HSE06 predicts that the (110) surface of Zr2InAl (P4/mmm) (4.3 Å film) has a computed band gap of 0.0 eV.